First-principles data

| Crystal | Symmetry | Case | Theory | Near-Fermi-level density of states (DOS, window half-width ≈ 0.2 eV) [states/eV per atom] |
|---|---|---|---|---|
| TaGe2 | P6222 | (0001) surface, 11.2 Å film | DFT (PBEsol) | 0.718 |
| tetragonal TiMoN | I4₁md, No. 109 | (110) surface plane, 4.4 Å film | vdW-DF-C09 | 1.008 |